Computed values

SrO2 in Cmcm, No. 63 was studied in HSE06, where its theoretical minimum vertical band gap equals 4.817 eV.